Ba2PdAg3Sb4 [P-4m2, tetragonal], Cd_Ag center (4-fold site), 1 out of 12 / N12 / DOS near EF (about ±0.4 eV) 0.413 states/eV per atom
Y4SbAsSe2 [P2/m] / MS0 / DOS near EF (about ±0.4 eV) 0.350 states/eV per atom
Si3C [Cmcm, orthorhombic] / GFN1-xTB (tight binding) / DOS near EF (about ±0.4 eV) 0.110 states/eV per atom
Ba4ZnIn2 [I4/mmm, tetragonal], Ga_Zn center, 1 out of 4 / HSEsol / DOS near EF (about ±0.4 eV) 0.745 states/eV per atom
MoPt2 [Cmcm, orthorhombic], O_i⁰ center, cell size N_atoms = 36 / r2SCAN+rVV10 / DOS near EF (about ±0.4 eV) 0.552 states/eV per atom
TiV2Mo [F-43m, cubic], Ag_Mo center, 12.5% Ag doping / DFT-PBEsol / DOS near EF (about ±0.4 eV) 1.468 states/eV per atom
Sc3AgAl3Ge2 [P31m], neutral Sc-on-Al antisite, 27-atom cell / DFT-r2SCAN / DOS near EF (about ±0.4 eV) 0.531 states/eV per atom
Sr2CaAg2 [P4/mbm, tetragonal], v_Ca⁰ center, cell size N_atoms = 30 / AM05 / DOS near EF (about ±0.4 eV) 0.641 states/eV per atom
Sr3FeN3 [P63/m, hexagonal] / DFT-r2SCAN / DOS near EF (about ±0.4 eV) 0.212 states/eV per atom / max. atomic spin moment ms 1.786 μ_B
LaY2Cu2Al7 [C2/m, monoclinic] / DFT-PBEsol / DOS near EF (about ±0.4 eV) 0.410 states/eV per atom
Hf2Pt9Zn [P4/mmm] / DFT-r2SCAN / DOS near EF (about ±0.4 eV) 0.497 states/eV per atom
Zr5Te6 [P-3m1], Sb substituting for Zr (site 1 of 4), 1 in 15 / DFT (LDA) / DOS near EF (about ±0.4 eV) 0.688 states/eV per atom